DFT results

the Y-Mg-Rh compound Y$_6$Mg$_{23}$Rh in Fm$\bar{3}$m, No. 225 was studied in r²SCAN, where its modulus of rigidity equals 20.3 GPa, its Young's modulus of elasticity equals 52.7 GPa, its Poisson ratio equals 0.30, its theoretical density equals 2.72 g/cm3, its bulk modulus equals 43.2 GPa and its universal anisotropic index equals 2.3.

Mg$_2$SiTe$_4$ in Pnma, No. 62 was studied in r2SCAN+rVV10, where its mean Bader effective charge Q$_B$ of Mg equals 1.64 e, its mean Bader effective charge Q$_B$ of Si equals 0.93 e and its mean Bader effective charge Q$_B$ of Te equals -1.05 e.

C$_2$H$_7$GdO$_8$S in P$\bar{1}$, No. 2 was studied in r2SCAN+rVV10, where its m$_e$* at 8° from b equals 25 m₀.

the Fe-Ni compound FeNi in C2/m, No. 12 was studied in r²SCAN, where its principal component of the electric field gradient at the iron site equals 1.30 ×10²¹ V/m², its η of the EFG at Fe equals 0.73, its principal component of the electric field gradient at the nickel site equals 1.47 ×10²¹ V/m², its η of the EFG at Ni equals 0.51, its Ni quadrupolar coupling magnitude equals 5.78 MHz and its highest Ni NQR frequency equals 3.01 MHz.